Calculated properties

PBEsol with spin-orbit coupling predicts that monolayer NbOI2 in the NbOI2-type structure (under +2% biaxial strain, relaxed from a polar initial structure) (remark: not checked against measurements) has a valence band maximum relative to the vacuum above (at X) of -5.187 eV and a CBM energy at the Γ point referenced to the top-surface vacuum level of -4.374 eV. HSE06 predicts that the H_i-O_i complex in β-silicon nitride (P6_3/m) (spin state with total moment 1 μB for defect charge -2 and 0 μB for defect charge -3, metastable form of the defect at charge -3) (remark: one charge is never the lowest (negative U); the pair isn't bound at some charges; such values missed their lab check) has a Franck–Condon relaxation energy in charge state -2 after a vertical transition from charge state -3 of 1.97 eV, a Huang–Rhys factor in charge state -2, starting from the geometry of charge state -3 of 41, an effective phonon frequency ħΩ for charge state -2 in the -2/-3 configuration coordinate diagram of 44 meV, an effective phonon frequency ħΩ for charge state -3 in the -2/-3 configuration coordinate diagram of 51 meV and a 0 K emission peak width (FWHM) for capture of a VBM hole by the -3 charge state of 0.78 eV. LDA on r2SCAN+rVV10 geometries gives a zero-bias MIM junction of FE ZrO2(001) (Pca2_1) with Mo(110) on both sides (monodomain film of 8 cation layers, body-centered cubic molybdenum strained to match it, abrupt interfaces, cubic fluorite as the nonpolar reference) (remark: the same calculation in HSE06 missed its lab check) an electron injection barrier at the electrode from which the polarization points away of 1.20 eV, an electron injection barrier at the electrode to which the polarization points of 1.01 eV, a p-type SBH (polarization away from the interface) of 2.60 eV and an EF − EV at the interface that the polarisation points towards of 2.80 eV. ωB97M-V//r2SCAN+rVV10 gives the reaction O-[C3H9Si]* + Ru(EtCp)2 → O-Ru(EtCp)* + [C3H9Si]EtCp (Ru(EtCp)2 = bis(ethylcyclopentadienyl)ruthenium) at a full inhibitor layer of (dimethylamino)trimethylsilane (bound by SiMe3(NMe2) + H* → SiC3H9* + C2H7N; 2.8 per nm²), less one molecule per cell, on non-crystalline SiO2 with 4.1 surface OH groups per square nanometer (1.45 nm² supercell) (remark: not checked against measurements; one patch of a glass that a learned potential made; the separated products may be too high; the slab has a lower form) a reaction energy between isolated reactants and isolated products of 3.79 eV. rev-vdW-DF2 predicts that Cl in place of one N atom 0.8 Å below the N-terminated ε-TaN(10-11) surface (Cl shifts off the site during geometry optimization) (remark: this method missed its lab check on pure metals; metastable, as the impurity lies lower away from the site) has a substitution energy (Cl taken from gaseous HCl minus ½ H2, N returned to gaseous NH3 minus 3/2 H2) of -0.06 eV and an energy of segregation from the corresponding site 4.8 Å deep to this site (negative if favorable) of -5.75 eV. RPA@PBEsol//r2SCAN+rVV10 gives AlMe3 adsorbed on a free monolayer of h-BN (molecular adsorbate, areal density 0.74 nm⁻²) (remark: not checked against measurements; counts from the monomer, though the vapour can be largely dimers) an Ead (negative values indicate attraction to the surface) of -0.40 eV. RPBE//r2SCAN+rVV10 predicts that the reaction O-BCl2* + H2O → O-BCl(OH)* + HCl (co-reactant's ligand exchange; following O-H* + BCl3 → O-BCl2* + HCl; the grafted B is bonded to one O and one OH of the surface) on non-crystalline InGaZnO4 with 6.9 surface OH per nm² (1.16 nm² surface cell) (remark: r2SCAN+rVV10 missed its lab check on barriers; one patch of a glass that a learned potential made; the barrier may be largely the molecule's release from another site; the saddle covers only part of the step; the saddle may be that of another motion) has a surface reaction barrier from the adsorbed reactant, E_act of 0.34 eV, a transition-state energy relative to the separated reactants of -0.01 eV and a maximum uphill energy along the full pathway through desorption, from any state to any later one of 0.56 eV. DD-r2SCAN predicts that Sb on Ga's site in beta-Ga2O3 (C2/m) (in its lowest form at each charge) (remark: not checked against measurements) has a minimum eigenvalue of the elastic dipole tensor P(q = +2), electron chemical potential at the VBM (positive for a defect that expands the host) of 4.6 eV, a middle principal elastic dipole moment at charge +2, Fermi level at VBM (sign convention: positive expands the crystal) of 7.2 eV and a largest elastic dipole eigenvalue at charge +2, Fermi energy at the valence-band maximum (positive if the lattice expands) of 8.9 eV. rev-vdW-DF2//r2SCAN+rVV10 predicts that the reaction Al* + 3 F* + 2 Si(CH3)3(OCH3)(g) → Al vacancy + AlF(OCH3)2(g) + 2 SiF(CH3)3(g) at a top Al atom (originally bonded to 3 F and 3 O) on fluorinated α-Al2O3(0001), with 10.2 F per nm² (in a rebuilt form of the surface, 1.37 nm² cell) (remark: r2SCAN+rVV10 missed its lab check on which materials etch; the starting site has a lower form; the surface has many rebuilt forms, and lower ones may exist) has an overall reaction energy per atom removed of 3.98 eV. DD-PBE0 on HSE06 geometries predicts that the Fe_i-H_i complex in silicon (Si) (charge +1, spin 1, about Cs symmetry, nucleus: Fe with 9 Si at 2.30 to 2.83 Å, part of the defect and with the most spin) has an atomic spin population (Voronoi partitioning) of 2.042 electrons. ωB97M-V//ωB97X-D3(BJ) gives the gas-phase dissociation AsH2(SiH3)⁻ → AsH(SiH3)⁻ + H (remark: not checked against measurements; the ion is at best metastable) an energy of dissociation at 0 K of 0.91 eV. harmonic transition-state theory on rev-vdW-DF2 predicts that dissociation of adsorbed AlBr2Cl into AlBrCl* and Br* on Al-terminated Al3Ta(110) (remark: this method missed its lab check on barriers) has a log10 of the forward rate constant in s⁻¹ at 200 °C of 8.0, a log10 of the forward rate constant in s⁻¹ at 300 °C of 8.9, a log10 of the forward rate constant in s⁻¹ at 400 °C of 9.5, a log10 of the reverse rate constant in s⁻¹ at 300 °C, per site at unit coverages of 11.5 and a log10 γ at 300 °C, γ = reaction probability per gas-surface collision of 0.0.